Calculated properties

Task: estimate the LAK result for Hg4MgZnSe4Te2 (C222) (remark: doubtful: it includes the strain energy of another functional's geometry).
Answer: energy of mixing ΔE_mix (reference states: Hg2ZnSe2Te and Hg2MgSe2Te, both in space group I-4m2) -0.028 meV atom⁻¹